Ba2V2Ni2As3P (space group C2) by SOGGA (remark: doubtful: it includes the strain energy of another functional's geometry) -> energy relative to the composition-weighted average of BaVNiP2 and BaVNiAs2 in their I-4m2 forms 1.283 meV/atom